First-principles data

Formula	Space group	Functional	Result
cubic Cu6LuO8Br	Fm-3m, no. 225	DFT-r2SCAN	Cu NQCC (absolute value) 35.8 MHz; highest pure quadrupole resonance frequency of copper 17.9 MHz; principal component of the electric field gradient at the bromine site 1.12 ×10²¹ V/m²; EFG asymmetry parameter η at the Br site 0.91; Br NQCC (absolute value) 8.37 MHz; highest pure quadrupole resonance frequency of bromine 4.73 MHz
Zr2NiPdCu2Ga2	P-4m2	DFT-r2SCAN	Ni NQCC (absolute value) 0.729 MHz; highest pure quadrupole resonance frequency of nickel 0.364 MHz; principal component of the electric field gradient at the palladium site -0.19 ×10²¹ V/m²; EFG asymmetry parameter η at the Pd site 0.00; Pd NQCC (absolute value) 2.97 MHz; highest pure quadrupole resonance frequency of palladium 0.890 MHz
ZrCuSi	P4/nmm	DFT-r2SCAN	Cu NQCC (absolute value) 4.74 MHz; highest pure quadrupole resonance frequency of copper 2.37 MHz; principal component of the electric field gradient at the silicon site 0.97 ×10²¹ V/m²; EFG asymmetry parameter η at the Si site 0.00
tetragonal GaAgFe	P4/nmm, no. 129	DFT-r2SCAN	Ga NQCC (absolute value) 3.93 MHz; highest pure quadrupole resonance frequency of gallium 1.97 MHz
Hf2NbAu	P4/mmm	DFT-r2SCAN	Nb NQCC (absolute value) 85.0 MHz; highest pure quadrupole resonance frequency of niobium 14.2 MHz
Hf2In4Ga	P4/mbm	DFT-r2SCAN	In NQCC (absolute value) 327 MHz; highest pure quadrupole resonance frequency of indium 51.2 MHz; principal component of the electric field gradient at the gallium site -10.3 ×10²¹ V/m²; EFG asymmetry parameter η at the Ga site 0.86; Ga NQCC (absolute value) 42.5 MHz; highest pure quadrupole resonance frequency of gallium 23.7 MHz
tetragonal Ga4Ir3CoCa2	P-4m2, no. 115	DFT-r2SCAN	Co NQCC (absolute value) 104 MHz; highest pure quadrupole resonance frequency of cobalt 22.2 MHz
monoclinic ZnSr2TeO6	C2/m, no. 12	DFT-r2SCAN	Zn NQCC (absolute value) 1.80 MHz; highest pure quadrupole resonance frequency of zinc 0.483 MHz; principal component of the electric field gradient at the tellurium site -0.38 ×10²¹ V/m²; EFG asymmetry parameter η at the Te site 0.58